trigonal LaH<sub>2</sub>I (P-3m1) by DD-r²SCANH with spin-orbit coupling -> computed band gap 3.54 eV
BaCe2CoS5 (I4/mcm) by DFT (r2SCAN) -> density ρ 5.01 g/cm3, formation energy ΔE<sub>cp</sub> relative to the most competing phases -4 meV atom⁻¹, atomisation energy per atom 5.30 eV atom⁻¹
VSCl (Pmmn) by r²SCAN+rVV10 -> maximum magnetic moment on an individual atom 1.76 μB, magnetization 0.39 T, energy gain of the FM state over the most stable alternative spin configuration 2.9 meV per magnetic atom
pyrophyllite dehydroxylate (Al<sub>2</sub>Si<sub>4</sub>O<sub>11</sub>) by r²SCAN+rVV10 -> magnetic moment per atom 0.00 Bohr magnetons per atom
Fe3O2(SO4)2 (P-1) by DFT (r2SCAN) -> energy gain of the FM state over the most stable alternative spin configuration -149 meV per magnetic atom
tetragonal NiMn<sub>2</sub>O<sub>6</sub> (P4<sub>2</sub>/mnm) by r²SCAN+U -> V/N 9.0 Å^3/atom
tetragonal Ce<sub>2</sub>CoIn<sub>8</sub> (P4/mmm) by DFT (r2SCAN) -> heat of formation -0.41 eV atom⁻¹
tetragonal HfCu<sub>2</sub>Si<sub>2</sub> (I4/mmm) by DFT (r2SCAN) -> magnetic moment per atom 0.00 Bohr magnetons per atom
monoclinic Bi<sub>2</sub>ScGaO<sub>6</sub> (Cm) by vdW-DF3-opt2 -> density ρ 7.43 g/cm3, formation energy ΔE<sub>cp</sub> relative to the most competing phases 49 meV atom⁻¹
GeAsH (P213) by DD-RSH-CAM with spin-orbit coupling -> computed band gap 2.54 eV
tetragonal K<sub>2</sub>CuNiF<sub>6</sub> (I4/mmm) by hybrid DFT (HSE06) -> computed minimum direct band gap 3.15 eV
KBaFe2O6 (P4/mmm) by DFT (r2SCAN) -> maximum magnetic moment on an individual atom 2.97 μB, magnetization 0.79 T, abs((N_↑ − N_↓)/(N_↑ + N_↓)) at E<sub>F</sub> 44 %, energy gain of the FM state over the most stable alternative spin configuration 66.9 meV per magnetic atom
orthorhombic MnCoSi by r²SCAN+rVV10 -> density ρ 6.61 g/cm3, formation energy ΔE<sub>cp</sub> relative to the most competing phases -4 meV atom⁻¹, atomisation energy per atom 4.90 eV atom⁻¹, DOS at the Fermi level 0.23 per eV per atom
rhombohedral Ni<sub>3</sub>Si<sub>2</sub>Te<sub>4</sub> (R-3m) by r²SCAN+rVV10 -> heat of formation -0.27 eV atom⁻¹
triclinic RbAg<sub>2</sub>NbS<sub>4</sub> (P-1) by DFT (r2SCAN) -> magnetic moment per atom 0.00 Bohr magnetons per atom
cubic Ti<sub>2</sub>FeNi (Fm-3m) by DFT (r2SCAN) -> magnetic moment per atom 0.27 Bohr magnetons per atom